Computed values

Calculations on the band of the Si-O stretch of O bonded to Al and Si (mixed with the bend of OH bonded to Al and Si; one mode per cell) at the reacting site after the step O-SiMe3* + AlMe2(OiPr) → O-AlMe(OiPr)* + SiMe4 (earlier: SiMe3(NMe2) binds at O-H and loses NMe2 as HNMe2) on α-cristobalite SiO2(101) with 4.9 single silanols per nm² (1.6 nm² cell) with r2SCAN+rVV10 (remark: such values missed their lab check in r2SCAN+rVV10; the product may have lower forms) yield an ω_harm of 1107 cm-1.
With HSE06-D3//r2SCAN+rVV10, we obtain for GeH₄ on the clean wurtzite ZnO(101̄0) surface (molecularly adsorbed at 0.75 per nm²) (remark: not checked against measurements; at best metastable, as a reacted form is lower in r2SCAN+rVV10) an electronic adsorption energy ΔE_ads, exothermic negative of -0.54 eV.
Calculations on an O atom (bonded to 2 In, 1 Ga and 1 Zn; 3.80 Å from the defect) at an O vacancy with one H 2.9 Å away (charge -1; as H on metal; the missing O was bonded to 2 Ga and 1 Zn; the metals nearest to the vacant site are In at 2.1 Å, In at 2.1 Å, Zn at 2.2 Å, Zn at 3.3 Å and Ga at 3.4 Å) in amorphous phase of In-Ga-Zn-O with 2:1:2 cation stoichiometry with r2SCAN (remark: such values missed their lab check; a learned potential made the glass; it may ionize in a larger cell; metals trap two of the electrons, and in HSE06 such forms are almost never as stable as charge +1; includes a lasting rearrangement of the glass) yield a ¹⁷O quadrupolar coupling constant C_Q of -1.17 MHz and an electric-field-gradient (EFG) asymmetry η of 0.62.
Calculations on AlEt3 adsorbed on bare AlN(10-10) (molecularly adsorbed at 1.08 per nm²) with r2SCAN+rVV10 (remark: partly dissociated, with a bond stretched by over 18%; at best metastable, as a reacted form is lower in r2SCAN+rVV10) yield a total Bader charge summed over the adsorbate atoms, net of nuclear charge of -0.08 e and an adsorption-induced vacuum level shift of -0.53 eV.
With r2SCAN, we obtain for the complex formed by a Ti-for-Hf substitution and a N interstitial defect (Ti_Hf–Nᵢ) in monoclinic hafnia (total magnetic moment 0 μB for q = +3 and 1 μB for q = +2, metastable configuration at q = +2) (remark: it has rearranged away from the named sites; such barriers missed their lab check, and real ones can be far lower) a Marcus activation energy for electron capture by the defect in charge state +3 of 0.22 eV.
Calculations on a Zn atom (neighbours O at 1.91, 2.02 and 2.03 Å; H at 1.54 Å; nearest metal Ga at 3.04 Å; 1.54 Å from the defect) at an O vacancy with one H 3.3 Å away (charge -1; as H on metal; the missing O was bonded to 2 Ga and 1 Zn; the metals nearest to the vacant site are Ga at 1.6 Å, In at 2.0 Å, Ga at 2.2 Å, Zn at 3.3 Å and In at 3.7 Å) in amorphous In-Ga-Zn oxide (In:Ga:Zn = 10:1:1) with r2SCAN (remark: not checked against measurements; a learned potential made the glass; it may ionize in a larger cell; metals trap two of the electrons, and in HSE06 such forms are almost never as stable as charge +1; includes a lasting rearrangement of the glass; without the cell's charged background, about 0.2 eV higher per unit of positive charge; with the core hole its sign may differ) yield an initial-state Zn 1s core-level binding energy shift relative to the Zn average in the defect-free film of 0.24 eV and an initial-state Zn 1s core-level binding energy shift relative to the same atom in the defect-free structure of 0.19 eV.
Calculations on the reaction Mo(C6H6)2(g) + Si2H6(g) → MoSi2(s) + C6H6(g) + 3 C2H2(g) + 3 H2(g) with RPBE//rev-vdW-DF2 (remark: this method missed its lab check, putting depositions too far uphill) yield an electronic reaction energy ΔE_r of 3.26 eV, a reaction Gibbs energy at 200 °C with all gaseous species at partial pressures of 1 bar of -0.47 eV, a reaction Gibbs energy at 300 °C with all gaseous species at partial pressures of 1 bar of -1.17 eV and a reaction Gibbs energy at 400 °C with all gaseous species at partial pressures of 1 bar of -1.88 eV.
Calculations on decohesion between adjacent (110) planes in hafnium disilicide (HfSi₂) [Cmcm] (C49 (axes c < a < b), 0.70 Å gap between the separated planes, Si outermost on each side) with RPBE on rescaled r2SCAN geometries (remark: not checked against measurements; may be of another magnetic state; may depend on the slab's thickness; the slab may have begun to change phase, so it may depend on the thickness) yield a relaxed cleavage energy (sum over both faces, 1×1 cell) of 3.22 J/m^2.
With r2SCAN, we obtain for an O atom (bonded to 3 Ga; 3.30 Å from the defect) (the lower in coupling of 2 such) at interstitial H (charge -1; as H on metal; nearest metals Ga at 1.6 Å, Ga at 2.8 Å, Ga at 2.9 Å, Ga at 3.0 Å and Ga at 3.2 Å) in glassy Ga₂O₃ (remark: such values missed their lab check; a learned potential made the glass; usually not the lowest form at this charge) a ¹⁷O quadrupolar coupling constant C_Q of 5.32 MHz and an electric-field-gradient (EFG) asymmetry η of 0.21.
Calculations on a Si₂Ge≡Si• defect at the SiO₂/Si₀.₇₅Ge₀.₂₅(110) interface, Si₀.₇₅Ge₀.₂₅ pseudomorphic to Si (0.8 Å into the Si0.75Ge0.25 from interface 2, total charge 0, reaction: Si• + HF → Si-F + H) with LC-ωPBE (remark: one path at one site in one model; the released atom ends up bonded, not free; not checked against measurements) yield an energy of the reaction-path starting point relative to the neutral dangling bond and HF at infinite separation of 0.13 eV, an energy of the transition state with respect to the neutral dangling bond plus free HF of 1.76 eV and a ΔE_FS vs. DB⁰ + HF(g) of 0.28 eV.
Calculations on HfAu3 [Pmmn] (with the a axis shorter than b) with TASK (remark: not checked against measurements) yield a (ρ₀λ)_a, constant mean free path of 15.5 ×10⁻¹⁶ Ω m², a (ρ₀λ)_b, constant mean free path of 9.49 ×10⁻¹⁶ Ω m², a (ρ₀λ)_c, constant mean free path of 21.8 ×10⁻¹⁶ Ω m² and a directionally averaged resistivity–mean free path product, constant-λ approximation of 13.9 ×10⁻¹⁶ Ω m².
With r2SCAN + Kubo-Greenwood on PBEsol geometries, we obtain for random substitution of aluminum by titanium in nickel monoaluminide (NiAl) [Pm3̄m] (6% of Al sites, equivalent to 2.8 per 100 total lattice sites, no thermal vibrations, isotropic average) a ρ_0 of 19.2 μΩ-cm and a residual electrical resistivity normalized by defect concentration of 6.8 μΩ cm per % of sites.
With r2SCAN on r2SCAN+rVV10 geometries, we obtain for a C atom (in C5HF6O2; bonded to O and 2 C; one of 2 alike) of reacted hexafluoroacetylacetone (enol) (split into C5HF6O2 (on Sn) and H (on O)) on bare r-SnO₂(110) (rutile phase) (surface coverage 0.78 nm⁻²) (remark: other products may be lower; less sure, as electrons probably drifted into a level that the hole pulls down) a QTAIM charge of C in the presence of the core hole, including the hole's charge of -0.28 e and a gain in QTAIM electron population of the adsorbate due to the core hole (exaggerates the charge transfer) of 0.30.
Calculations on a K-for-Cd substitution (KCd) in cadmium telluride (CdTe) with r2SCAN+rVV10 yield a Bader charge on K for defect charge state q = -1 of 0.74 e.
Calculations on a Ga vacancy near the interface of pseudomorphic Al0.25Ga0.75N on GaN(0001) (4.2 Å into the GaN from interface 2, the N face, (000-1), of GaN against Al0.25Ga0.75N, at a site bonded to 4 N) with HSE06 (remark: one site in one model; this method missed its lab check) yield a vertical CTL from q = -1 to q = -2 with respect to the GaN VBM of 2.42 eV, an ionic relaxation energy in charge state -2 after a vertical transition from charge state -1 of 0.60 eV, a vertical CTL from q = -2 to q = -1 with respect to the GaN VBM of 1.28 eV, an ionic relaxation energy in charge state -1 after a vertical transition from charge state -2 of 0.54 eV and a ΔQ between the relaxed geometries of charge states -1 and -2 of 1.8 amu^½ Å.
With DD-PBE0 on HSE06 geometries, we obtain for Si on La's site next to interstitial O in hexagonal La2O3 [P-3m1] (charge +2, spin 1/2, about Cs symmetry, nucleus: La with 7 O at 2.31 to 2.73 Å, 3.3 Å from the atom with the most spin, mean of 2 alike) a net spin within the atom's Voronoi cell of 0.001 electrons.